DFT results

- a single Mn adatom at an A step (with a square microfacet) of Ni(111): RPBE first-neighbour Ni distance at the step foot 2.47 Å, net Bader charge at the bottom of the step 0.55 e, Hirshfeld local magnetic moment magnitude at the bottom of the step 4.17 μB
- single Co adatom on a coherently strained Ni bilayer on a substrate of Ru(0001): PBEsol (remark: the added element's arrangement is assumed) nearest Ni neighbor distance in the transition-state geometry of the most favorable hop 2.17 Å, vertical distance above the clean surface's outermost atom at the saddle of the minimum-barrier hop -0.03 Å, Bader charge at the saddle point of the lowest-barrier hop 0.06 e, Hirshfeld spin moment (absolute value) of the diffusing adatom at the top of the lowest hopping barrier 1.84 μB